Calculated properties

Task: estimate the B3LYP-D4/C-PCM result for the second intermediate in the aqueous cleavage of the Si-O bond of Si(OH)F2-OSiH3 (a cluster model of SiO2) by NH2OH (by its O) (3 further explicit waters, etchant at 1 mol/L, associative path; at this point: adduct).
Answer: Si-O distance (bond to the leaving group) 1.720 Å

Q: What does B3LYP-D4/C-PCM give for the intermediate in the aqueous cleavage of the Si-O bond of SiH(OH)2-OSiH3 (a cluster model of hydrogen silsesquioxane) by F⁻ (3 further explicit waters, etchant at 1 mol/L, associative path; at this point: adduct)?
A: The Si-O distance (bond to the leaving group) is 1.763 Å, the Si-F distance (new bond) is 1.769 Å and the angle between the new bond and the bond to the leaving group is 180 degrees.

Task: estimate the B3LYP-D4/C-PCM result for the first transition state for H3PO4-assisted hydrolysis of the Si–O bond in Si(OH)3-OSiH3 (SiO2 cluster model) in aqueous solution (3 further explicit waters, etchant at 1 mol/L, associative path; at this point: Si-O forms).
Answer: Si-O distance (bond to the leaving group) 1.683 Å, magnitude of the imaginary frequency 110 cm-1, Si-O distance (forming bond) 2.232 Å and angle between the forming bond and the bond to the leaving group 178 degrees

Q: What does B3LYP-D4/C-PCM give for the SiO2 model cluster Si(OSiH3)(OH)F-OSiH3 at the second intermediate of its silicon–oxygen bond cleavage by H3PO4 in aqueous medium (3 further explicit waters, etchant at 1 mol/L, associative path; at this point: adduct)?
A: The Si-O distance (bond to the leaving group) is 1.940 Å.

Task: estimate the B3LYP-D4/C-PCM result for the first intermediate in the aqueous cleavage of the Si-O bond of SiF3-OH by H3PO4 (3 further explicit waters, etchant at 1 mol/L, associative path; at this point: adduct).
Answer: Si-O distance (bond to the leaving group) 1.673 Å

Q: What does ωB97X-D3(BJ) give for gaseous Si(O)HMe⁺ (doublet, cation of: hydrido(methyl)oxosilicon) (remark: the ion is at best metastable)?
A: The Si-O distance is 1.613 Å, the Si-H distance (center to ligand) is 1.470 Å, the Si-C distance is 1.816 Å, the C-Si-H angle is 130 degrees, the C-Si-O angle is 119 degrees and the H-Si-O angle is 111 degrees.

Task: estimate the B3LYP-D4/C-PCM result for aqueous Si(OSiH3)2(OH)-OSiH3 (before any attack on the bond shown by the dash).
Answer: Si-O distance (bond to the leaving group) 1.622 Å

Task: estimate the B3LYP-D4/C-PCM result for aqueous Si(SiH3)3-OH (before any attack on the bond shown by the dash).
Answer: Si-O distance (bond to the leaving group) 1.682 Å

Q: What does B3LYP-D4/C-PCM give for the intermediate in the aqueous cleavage of the Si-O bond of Si(OH)-O at a corner of the cage Si4O6, whose other corners bear H (a cluster model of SiO2) by acid hydrolysis with H3O⁺ (3 further explicit waters, etchant at 1 mol/L, associative path; at this point: adduct)?
A: The Si-O distance (bond to the leaving group) is 1.708 Å.

Task: estimate the B3LYP-D4/C-PCM result for the third transition state in the aqueous cleavage of the Si-O bond of Si(OH)2F-OSi(OH)3 (a cluster model of SiO2) by water (helped by H2SO4) (3 further explicit waters, etchant at 1 mol/L, its parts already together, associative path; at this point: H transfer).
Answer: Si-O distance (bond to the leaving group) 1.830 Å and magnitude of the imaginary frequency 688 cm-1